DFT results

We ran DFT (LDA) on the (110) surface of La2AlSi (P21/m) (10.0 Å film) and found that its workfunction is 3.0 eV.
When the (010) surface of Zr2AlSi2 (C2/c) (5.2 Å film) is calculated with DFT-HSE06 (remark: doubtful: the k-mesh, or the interpolation on it, may be too coarse), the workfunction is 3.9 eV.
We ran DFT-PBEsol on a (010) film of ScAsTe (about 8 Å thick (on the ordered crystal's own axes), with P for the outermost As) and found that its nearest-neighbor distance averaged over all atoms is 2.604 Å, its vertical height h between the lowest and highest atoms is 5.959 Å and its nearest-neighbor distance between a substituted site and the rest of the film is 2.335 Å.
When monoclinic Sc₃SiTe₂ (C2/m) is calculated with SG4, the electronic DOS in a window of about ±0.4 eV centered on the Fermi energy is 0.422 states/eV per atom.
When the monoclinic CsVCl₆(010) surface (C2/m) (17.2 Å thin film) is calculated with DFT-HSE06, the computed band gap Eg is 1.9 eV.
We ran r2SCAN+rVV10 on a neutral Zn antisite on the Al site (site 2 of 3) in orthorhombic Ta₂Zn₃Al₃ (Pmmm) (32-atom supercell, elemental reference states) (remark: doubtful: it includes the strain energy of another functional's geometry) and found that its E_form is -0.1 eV.
When a (101̄0) slab of CoAuSn₄ (~8 Å slab cut parallel to {211} of the cubic parent structure, with Sb occupying the outermost Sn sites) is calculated with DFT-r2SCAN (remark: doubtful: a label or description may not fit the structure that was computed), the workfunction is 4.5 eV.
We ran DFT-r2SCAN on tetragonal Ta₂VW₃ (P4/mmm) and found that its volume is 16 Å³ per atom.
We ran DFT-PBEsol on tetragonal Mg₉In₂Al (P4/mmm) and found that its electronic DOS in a window of about ±0.4 eV centered on the Fermi energy is 0.405 states/eV per atom.
We ran DFT-HSE06 on the orthorhombic BaZnOS(100) surface (Pca2₁) (12.5 Å thin film) and found that its EA is 1.7 eV.
We ran optB88-vdW on Ge substituting for P (site 1 of 2) in MgSb2P2O10 (P1) (1 in 6) and found that its total spin magnetic moment of the cell is 0.996 μ_B and its largest atomic spin magnetic moment is 0.262 μ_B.
When the (110) surface of NbV4Fe5 (P4/mmm) (7.9 Å film) is calculated with DFT-PBEsol, the net spin moment is 0.0 μ_B/atom.